Compound & Symmetry & Case & Functional & ⟨d(Si–O)⟩ over 4 O neighbors of the defect Si [Å] \\
\hline
InGaZnO4 & P2/m & Si on Ga's site next to a vacancy of In, Ga and Zn ordered in rows, charge -2, C1 symmetry & RPBE at r2SCAN's lattice & 1.660 \\